Computed values

compound	system	theory	remark	result
glassy HfSiO4	titanium dopant on a silicon site (Ti_Si)	HSE06	this method missed its lab check; a learned potential made the glass	std. dev. over sites, vertical level vs. VBM, -1 → 0 0.38 eV; std. dev. over sites, vertical level vs. VBM, -2 → -1 0.90 eV
glassy Ta2O5	carbon dopant on an oxygen site (C_O)	HSE06	this method missed its lab check; a learned potential made the glass	std. dev. over sites, vertical level vs. VBM, +1 → +2 0.31 eV; std. dev. over sites, vertical level vs. VBM, +1 → 0 0.29 eV; std. dev. over sites, vertical level vs. VBM, 0 → +1 0.74 eV; std. dev. over sites, vertical level vs. VBM, -1 → 0 0.54 eV; std. dev. over sites, vertical level vs. VBM, -1 → -2 0.21 eV; std. dev. over sites, vertical level vs. VBM, -2 → -1 0.44 eV